First-principles data

Q: What does HISS give for Cr₄ZnC₂P (space group P6̄m2, hexagonal)?
A: The calculated energy band gap is 0.00 eV.

Q: What does r2SCAN+D3(BJ) give for Sb₂ScBiSe₃Te₃ (space group Pm, monoclinic)?
A: The energy relative to the composition-weighted average of Sb₂Sc₂Se₃Te₃ and Sb₂Bi₂Se₃Te₃ in their R3m forms is -1.850 meV/atom.

Task: estimate the PBEsol result for the (1 1 0) facet of B2 HfRu (4.5-Å-thick slab).
Answer: surface energy σ 2.38 J m⁻²

Task: estimate the PBEsol result for Y₃NiZn₂Al₃ (space group P6̄2m, hexagonal) (remark: without LO-TO splitting).
Answer: top zone-centre optical mode 306 1/cm

Q: What does HSE06 give for HfVSn₂O₈ (space group Immm, orthorhombic)?
A: The isotropic aggregate V_S is 3.882 km s⁻¹ and the Debye temperature derived from elastic moduli is 570.0 K.

Q: What does HSE06 give for a Ga atom occupying a Zn lattice site (Ga(Zn)) (site 4 of 5) in MgZn₅S₄Se₂ (space group Cm, monoclinic) (site fraction 1/10)?
A: The calculated widest gap in the density of states around E_F is 2.285 eV and the calculated HOMO-LUMO energy gap ΔE_HL is 0.000 eV.

Q: What does OFR2 give for RhSn₂ (space group I4/mcm, tetragonal)?
A: The D(E) averaged from about 0.4 eV below to about 0.4 eV above E_F is 0.407 states/eV per atom.

Task: estimate the r2SCAN result for the neutral H interstitial (Hᵢ) in Ti₂NbRuAl₄ (space group Pmmm, orthorhombic) (32-atom supercell, referenced to the pure elements).
Answer: formation energy 0.16 eV

Task: estimate the r2SCAN result for a neutral Se vacancy (site 2 of 4) in Mo3VSe8 (space group Pmm2) (24-atom cell, from the pure elements) (remark: doubtful: it includes the strain energy of another functional's geometry).
Answer: formation energy 2.61 eV

Task: estimate the r2SCAN+SOC result for Ti₅Ge₂Si (space group Fmmm, orthorhombic).
Answer: D(E) averaged from about 0.4 eV below to about 0.4 eV above E_F 1.011 states/eV per atom

Q: What does PBEsol give for a Pt atom occupying a W lattice site (Pt(W)) in WAs₂ (space group C2/m, monoclinic) (x_Pt = 5%)?
A: The D(E) averaged from about 0.4 eV below to about 0.4 eV above E_F is 0.400 states/eV per atom.

Task: estimate the PBEsol result for a neutral vacant Y site (Va(Y)) (15-fold site) in Y₅AgZn₂ (space group Fmmm, orthorhombic) (32 atoms per supercell).
Answer: D(E) averaged from about 0.4 eV below to about 0.4 eV above E_F 1.184 states/eV per atom

Task: estimate the PBEsol result for Ti₂Se₃ (space group P2₁/m, monoclinic).
Answer: D(E) averaged from about 0.2 eV below to about 0.2 eV above E_F 0.647 states/eV per atom, Hill shear modulus 39.72 GPa, isotropic Young's modulus in the Voigt–Reuss–Hill (VRH) scheme 99.54 GPa, Poisson's ratio from the Hill-averaged bulk and shear moduli 0.253, aggregate compressional wave velocity V_P 4.598 km s⁻¹ and isotropic aggregate V_S 2.643 km s⁻¹

Task: estimate the HSE06 result for the (112̄0) facet of HfNbWC₃ (space group P3m1, trigonal) (7.9-Å-thick slab).
Answer: calculated energy band gap 0.00 eV

Q: What does r2SCAN-L give for a neutral vacant Cu site (Va(Cu)) in AuCu₃ (space group P6₃/mmc, hexagonal) (Au-rich environment, 24 atoms per supercell) (remark: doubtful: it includes the strain energy of another functional's geometry)?
A: The formation energy is 0.51 eV.

Q: What does HSE06 give for TaNbMnB₄ (space group Imm2, orthorhombic)?
A: The D(E) averaged from about 0.2 eV below to about 0.2 eV above E_F is 0.198 states/eV per atom, the spin polarization P close to the Fermi level is -2.57 % and the largest single-site spin moment (m_max) is 3.145 μB.

Q: What does MGGAC give for BaSr3Sn2O8 (space group Cm) (remark: doubtful)?
A: The directionally averaged hole effective mass (harmonic mean) is 5.080 mₑ.

Q: What does PBEsol give for a (010)-oriented film of CrPt₅ (~12 Å thick, outermost Pt replaced by Ir)?
A: The mean NN distance is 2.592 Å, the vertical distance between the top and bottom atoms is 9.339 Å and the shortest interatomic distance between a substituted site and the remainder of the film is 2.504 Å.

Q: What does rev-vdW-DF2 give for Co2Se2BrCl (space group P-1) (remark: doubtful: it includes the strain energy of another functional's geometry)?
A: The energy relative to the composition-weighted average of CoSeBr and CoSeCl in their C2/m forms is 0.752 meV/atom.

Q: What does PBEsol give for a (110)-oriented film of TiTaMoIr (~9 Å thick, outermost Ir replaced by Ni)?
A: The WF is 4.54 eV.

Task: estimate the PBEsol result for LaAuBi2 (space group P4/nmm).
Answer: D(E) averaged from about 0.4 eV below to about 0.4 eV above E_F 0.427 states/eV per atom

Q: What does r2SCAN+rVV10+SOC give for a neutral La interstitial in La2Ni4InGa3 (space group P-4m2) (30-atom cell)?
A: The D(E) averaged from about 0.4 eV below to about 0.4 eV above E_F is 0.585 states/eV per atom.

Q: What does r2SCAN give for a Pt atom occupying a Ni lattice site (Pt(Ni)) in ilmenite-type NiTiO₃ (site fraction 1/8) (remark: not the ground state)?
A: The total spin magnetic moment of the cell is 14 μB and the largest single-site spin moment (m_max) is 1.661 μB.

Q: What does PBEsol give for the (010) surface of Rb2HOBr (space group P21/m) (8.8 Å film)?
A: The electron affinity is 1.51 eV.

Q: What does PET-OMAD-S (machine-learned potential) give for Ru₂Zn₁₁In (space group P1, triclinic) (two solute atoms near each other)?
A: The pair interaction energy (negative = attractive) is 0.012 eV.

Task: estimate the r2SCAN result for LaCu₃ (space group P6₃/mmc, hexagonal).
Answer: D(E) averaged from about 0.4 eV below to about 0.4 eV above E_F 0.568 states/eV per atom

Q: What does BLYP give for the (1 1 0) facet of V₃Ag₂ (space group I4/mmm, tetragonal) (8.5-Å-thick slab)?
A: The WF is 3.74 eV.

Q: What does HSE06 give for Ti₅Mo (space group P1̄, triclinic)?
A: The D(E) averaged from about 0.2 eV below to about 0.2 eV above E_F is 0.765 states/eV per atom.

Q: What does r2SCAN give for the (0 0 1) facet of CeSF (space group P4/nmm, tetragonal) (13.8-Å-thick slab)?
A: The WF is 4.95 eV.

Task: estimate the SCAN+rVV10 result for the (0 1 0) facet of CuSnSbSe₃ (space group P2₁/m, monoclinic) (8.0-Å-thick slab) (remark: doubtful: it includes the strain energy of another functional's geometry).
Answer: surface energy σ 0.30 J m⁻²

Q: What does r2SCAN give for full-Heusler HfNi₂Sn (space group Fm3̄m, cubic)?
A: The D(E) averaged from about 0.4 eV below to about 0.4 eV above E_F is 0.488 states/eV per atom.

Q: What does HISS give for the (112̄0) facet of CsRbZn₂P₂ (space group P3̄m1, trigonal) (6.1-Å-thick slab)?
A: The calculated lowest direct band-gap energy E_dir is 1.907 eV.